Relaxed structures from a DFT study of Zn on Al's site next to Zr on Al's site in Al2O3 (R-3c)

They can include metastable forms, forms that only their symmetry keeps from distorting, and reference structures, such as a clean host or a free molecule. Many lattices were held, and may come from another functional. Learned potentials proposed many of the starting structures, and made any amorphous part.

A supercell with the defect (74 Al, 114 O, 1 Zn and 1 Zr atoms, charge -1, net moment 1 μB), relaxed in HSE06:
190
Lattice="4.7596 10.9917 -4.3321 7.1393 -9.6178 -4.3321 -11.8989 -1.374 -4.3321" pbc="T T T"
Al -0.001 -0.004 -11.077
Al -0.003 -2.748 -10.592
Al -2.368 1.387 -10.607
Al 2.384 1.367 -10.59
O -3.096 -5.406 -9.785
O -0.911 -4.144 -9.772
O 1.649 -2.86 -9.753
O -0.714 -1.254 -9.771
O -3.3 0.035 -9.822
O 1.469 -0.004 -9.751
O -0.704 1.281 -9.788
O -3.108 2.87 -9.757
O -3.114 -2.86 -9.733
O 4.033 -1.26 -9.744
O 6.218 0.001 -9.741
O 4.033 1.26 -9.743
O 1.661 2.842 -9.737
O -0.927 4.107 -9.741
O -3.116 5.381 -9.746
Al -4.739 -5.53 -8.911
Al 0.015 -5.506 -8.908
Al 2.384 -1.379 -8.906
Al 7.138 -1.376 -8.898
Al -2.338 -1.32 -8.865
Al 0.001 2.74 -8.904
Al 4.763 2.747 -8.908
Al -4.754 2.785 -8.906
Al -2.391 6.859 -8.891
Al -2.328 -4.153 -8.451
Al -4.786 0.096 -8.497
Al -4.763 -8.273 -8.425
Al 2.377 -4.12 -8.423
Al 0.028 0.014 -8.435
Al 4.759 0.001 -8.422
Al 9.522 0.001 -8.424
Al -2.375 4.12 -8.418
Al 2.377 4.101 -8.423
Al -4.762 8.246 -8.423
O -3.785 -1.153 -7.741
O -1.587 -0.026 -7.661
O -3.829 -9.637 -7.591
O -6.419 -8.355 -7.592
O -1.652 -8.363 -7.578
O -4.037 -6.841 -7.567
O 0.739 -6.76 -7.583
O -6.216 -5.503 -7.581
O -1.43 -5.528 -7.59
O 3.302 -5.486 -7.576
O -3.927 -4.455 -7.625
O 0.731 -4.237 -7.585
O 5.49 -4.23 -7.575
O -1.629 -2.675 -7.643
O -6.647 -2.623 -7.626
O 3.112 -2.639 -7.598
O 7.865 -2.635 -7.577
O 0.935 -1.378 -7.591
O 5.685 -1.373 -7.581
O 10.439 -1.376 -7.581
O -6.415 -0.104 -7.586
O 3.11 -0.108 -7.588
O 7.868 -0.116 -7.589
O -4.038 1.538 -7.603
O 0.747 1.495 -7.586
O 5.493 1.49 -7.585
O 10.255 1.491 -7.601
O 3.308 2.744 -7.579
O -6.221 2.76 -7.584
O -1.454 2.752 -7.581
O 8.059 2.758 -7.607
O -4.035 4.033 -7.59
O 0.729 4.003 -7.574
O 5.487 4.013 -7.582
O -6.41 5.61 -7.584
O -1.664 5.594 -7.553
O 3.111 5.587 -7.57
O -3.84 6.874 -7.578
O -6.41 8.128 -7.585
O -1.651 8.12 -7.556
O -4.023 9.727 -7.578
O 0.922 6.841 -7.516
Zr -4.692 -2.659 -6.867
Al -2.38 1.347 -6.76
Al 7.157 1.378 -6.766
Al -7.143 -6.868 -6.738
Al -2.381 -6.882 -6.739
Al 2.381 -6.862 -6.734
Al 9.515 -2.753 -6.742
Al -0.025 -2.742 -6.744
Al 4.754 -2.738 -6.744
Al -7.135 1.383 -6.736
Al 2.384 1.37 -6.738
Al -4.761 5.504 -6.737
Al -0.006 5.48 -6.72
Al 4.76 5.495 -6.735
Al -2.374 9.619 -6.735
Al 0 -5.498 -6.264
Al 4.761 -5.496 -6.263
Al -7.183 -1.357 -6.251
Al 2.361 -1.385 -6.266
Al -9.516 2.737 -6.268
Al -0.007 2.74 -6.259
Al -4.747 2.755 -6.259
Al 4.757 2.754 -6.268
Al 7.136 6.876 -6.262
Al 2.383 -9.612 -6.248
Al -4.752 -5.538 -6.247
Al 7.142 -1.367 -6.249
Al -2.377 6.87 -6.249
Al 2.373 6.868 -6.237
Zn -2.336 -1.353 -6.041
O 4.007 -1.49 -5.458
O 4.033 -9.73 -5.413
O 1.651 -8.129 -5.405
O 6.407 -8.136 -5.421
O -0.915 -6.879 -5.417
O 3.839 -6.862 -5.419
O -3.101 -5.647 -5.397
O 1.651 -5.615 -5.416
O 6.411 -5.617 -5.421
O -5.514 -4.085 -5.356
O -0.722 -4.024 -5.411
O 4.035 -4.017 -5.415
O 1.494 -2.782 -5.423
O -8.079 -2.749 -5.405
O 6.219 -2.745 -5.4
O -10.253 -1.485 -5.401
O -0.557 -1.505 -5.37
O -7.885 0.128 -5.413
O 1.664 0.124 -5.42
O 6.384 0.123 -5.429
O -3.182 0.252 -5.383
O -10.444 1.364 -5.424
O -5.698 1.395 -5.411
O -0.921 1.371 -5.414
O 3.834 1.387 -5.421
O -7.87 2.637 -5.419
O 1.649 2.641 -5.413
O -3.104 2.686 -5.422
O 6.406 2.67 -5.432
O -5.483 4.238 -5.419
O -0.724 4.232 -5.407
O 4.032 4.234 -5.418
O -3.306 5.507 -5.409
O 1.459 5.49 -5.395
O 6.213 5.505 -5.419
O -0.733 6.753 -5.396
O 4.029 6.754 -5.407
O 1.651 8.357 -5.404
O 6.408 8.352 -5.411
O 3.836 9.618 -5.41
O -5.581 -1.435 -5.311
O -3.302 -2.856 -5.248
Al 4.753 -8.243 -4.581
Al 2.378 -4.134 -4.576
Al -9.525 0 -4.57
Al 0.02 0.01 -4.565
Al 4.712 -0.003 -4.588
Al -2.381 4.135 -4.574
Al 2.382 4.125 -4.573
Al 4.761 8.243 -4.572
Al -2.349 -4.171 -4.53
Al -4.784 0.028 -4.544
Al 2.376 -6.868 -4.096
Al 4.731 -2.773 -4.11
Al 0.026 -2.743 -4.086
Al -7.147 1.38 -4.088
Al -2.396 1.39 -4.101
Al 2.363 1.394 -4.093
Al 0.003 5.494 -4.083
Al 4.755 5.5 -4.09
Al -4.749 -2.777 -4.049
O 3.107 -5.387 -3.252
O -1.461 -0.005 -3.259
O 0.717 1.269 -3.252
O 3.11 2.87 -3.253
O 0.92 4.114 -3.251
O 3.108 5.383 -3.261
O 0.921 -4.131 -3.247
O -1.624 -2.874 -3.216
O 3.088 -2.874 -3.249
O -4.034 -1.255 -3.229
O 0.743 -1.258 -3.217
O -6.226 0.025 -3.218
O 3.242 0.047 -3.237
O -4.038 1.279 -3.22
O -1.655 2.865 -3.249
Al -2.375 -1.379 -2.409
Al 2.382 -1.37 -2.404
Al -0.006 2.747 -2.407
Al 0.002 -0.007 -1.925
